First-principles data

When the silicon nitride cluster model SiF$_{3}$-NHSiH$_{3}$ in the second intermediate state of its Si–N bond-breaking reaction with H$_{3}$PO$_{4}$ in water (2 further explicit waters, etchant at 1 mol/L, associative path; at this point: adduct) is calculated with ωB97M-V/SMD//B3LYP-D4, the Si-N Wiberg bond order (bond to the leaving group) is 0.46, the intrinsic atomic orbital charge on the central Si is 2.02 e, the intrinsic atomic orbital charge on the leaving N is -0.95 e and the Si-O Wiberg bond order (new bond) is 0.64.
We ran DD-r²SCAN on a pair made of hafnium replacing aluminum and a missing nitrogen atom in wurtzite AlN (net spin 0 μB at charge +2 and 1 μB at charge +1) (remark: the pair isn't bound at some charges; such values missed their lab check) and found that its emission width at 0 K (electron capture at charge +2) is 0.51 eV and its emission width at 0 K (hole capture at charge +1) is 0.51 eV.
We ran r²SCAN on a freestanding 0.21 nm thick membrane with (100) surface orientation, made of W$_{2}$N (space group I4$_{1}$/amd) (1 atomic layer, 300 K, current along [010]) (remark: not checked against measurements; magnetic here, unlike the bulk, perhaps spuriously) and found that its ballistic conductance per width (Fermi level shifted by -0.2 eV) is 1.90 G₀/nm, its ballistic conductance per width (Fermi level shifted by -0.1 eV) is 1.76 G₀/nm, its ballistic conductance per width (Fermi level shifted by +0.1 eV) is 1.89 G₀/nm and its ballistic conductance per width (Fermi level shifted by +0.2 eV) is 1.80 G₀/nm.
When the recoil ejection of SiBr from the surface of (100) silicon substrate, originally bare with buckled dimers in a p(2×2) pattern, that has taken up 1.7 × 10¹⁴ HBr/cm² (kick along the outward normal to the group SiBr as a whole, which has 3 Si-Si bonds to the surface and whose Si lies 2.08 Å below the highest atom, 1.18 nm² cell at 0 K, one trajectory after a recoil of 18.89 eV) is calculated with r²SCAN molecular dynamics, the force pulling the SiBr back (at 9.06 fs) is 3.36 eV/Å, the force pulling the SiBr back (at 18.48 fs) is 4.48 eV/Å, the force pulling the SiBr back (at 28.14 fs) is 3.77 eV/Å, the force pulling the SiBr back (at 38.13 fs) is 2.01 eV/Å, the force pulling the SiBr back (at 50.23 fs) is 1.77 eV/Å and the force pulling the SiBr back (at 61.07 fs) is 1.81 eV/Å.
When palladium replacing cadmium in wurtzite CdS (space group P6$_{3}$mc) is calculated with r²SCAN+rVV10 with HSE06 band edges (remark: such peaks were too low in GaN), the emission peak if radiative (electron capture at charge +1) is 1.19 eV.
We ran r²SCAN on Zn$_{2}$SnO$_{4}$ (P$_{4122}$) with 6.25% of the Sn atoms replaced by Ge (7.7×10²⁰ cm⁻³) (periodic array of neutral dopants, at the undoped r2SCAN lattice, no spin-orbit coupling) (remark: not checked against measurements) and found that its dopant scattering potential for electrons (rms matrix element times cell volume, between states 0.63 Å⁻¹ apart and 1.11 eV from the band edge) is 11 eV Å³.
We ran HSE06 on r²SCAN geometries on a Zn atom (bonded to 5 O; 2.09 Å from the defect) at an O vacancy (charge +2; the missing O was bonded to 1 In and 3 Zn; nearest metals Zn at 2.0 Å, Zn at 2.1 Å, Zn at 2.5 Å, In at 2.8 Å and In at 2.9 Å) in amorphous In-Zn oxide (In:Zn = 1:2) (remark: such values missed their lab check; a learned potential made the glass; includes a lasting rearrangement of the glass) and found that its quadrupole coupling C_Q of ⁶⁷Zn is 17.3 MHz.
We ran DD-RSH-CAM on silicon replacing oxygen in tetragonal BaTiO$_{3}$ (on the 1b site with 2 Ti neighbours at a mean 2.05 Å) (remark: the perfect host is probably unstable at 0 K; a charge may not be stable) and found that its transition level above valence band (+4/+2) is 3.61 eV and its transition level below conduction band (+4/+2) is 0.70 eV.
When a surface Cu atom (bonded to 9 Cu, and to C of the adsorbate; level with the adsorbate-free surface's top heavy atom; one of 5 alike) beside the adsorbed product of the step CCTBA → CO* + C11H10Co2O5* (CCTBA dissociates at its Co-C bond) on Cu(111) (clean surface) (coverage 1.14 per nm²) is calculated with r²SCAN on r²SCAN+rVV10 geometries (remark: the product may have lower forms), the Bader charge of Cu (ground state) is 0.11 e, the Bader charge of Cu (with the core hole, counting its charge) is 0.57 e and the range of the initial-state Cu 2p3/2 shifts over the like atoms (highest less lowest) is 0.37 eV.
When the band of the N-C stretch of CH2 bonded to C and N (mixed with the C-C stretch of CH3 bonded to C; the 3rd highest in wavenumber of 4 such; 2 modes per cell) at the reacting site after the step Hf(NEtMe)4 → Hf(NEtMe)3* + NEtMe* on bare (0001)-oriented β-Si$_{3}$N$_{4}$ surface (1.5 nm² cell) is calculated with rev-vdW-DF2 (remark: the product may have lower forms), the mean length of the stretching bonds is 1.476 Å.
When an In atom (with a share of the trapped electrons; neighbours O at 2.09, 2.15, 2.19 and 2.45 Å; nearest metal Zn at 2.65 Å; 1.82 Å from the defect) at an O vacancy holding one H (charge -1; as H on metal; the missing O was bonded to 2 In, 1 Ga and 1 Zn; nearest metals In at 1.8 Å, Zn at 1.9 Å, Ga at 2.3 Å, In at 2.6 Å and Zn at 3.0 Å) in amorphous InGaZnO$_{4}$ is calculated with r²SCAN (remark: not checked against measurements; a learned potential made the glass; it may ionize in a larger cell; metals trap two of the electrons, and in HSE06 such forms are almost never as stable as charge +1; without the cell's charged background, about 0.2 eV higher per unit of positive charge; with the core hole its sign may differ), the initial-state In 1s binding-energy shift (relative to its element's mean in the defect-free film) is -0.54 eV and the initial-state In 1s binding-energy shift (relative to the same atom without the defect) is -0.14 eV.
We ran transition-state theory on rev-vdW-DF2//r²SCAN+rVV10 on the reaction O-H* + O-Ta(NtBu)(NEt2)2* → (O)2Ta(NtBu)(NEt2)* + HNEt2 (later ligand exchange; following O-H* + Ta(NtBu)(NEt2)3 → O-Ta(NtBu)(NEt2)2* + HNEt2; the grafted Ta is bonded to one O of the surface) on OH-terminated amorphous Ta$_{2}$O$_{5}$ (4.7 OH/nm²) (1.27 nm² cell) (remark: r2SCAN+rVV10 missed its lab check on barriers; may be largely strain; one patch of a glass that a learned potential made; other bonds change too; the starting surface has a lower form) and found that its log10 of the rate constant of crossing the barrier in s⁻¹ (100 °C) is 7.9, its log10 of the rate constant of crossing the barrier in s⁻¹ (200 °C) is 8.9, its log10 of the rate constant of crossing the barrier in s⁻¹ (300 °C) is 9.6 and its log10 of the rate constant of crossing the barrier in s⁻¹ (400 °C) is 10.0.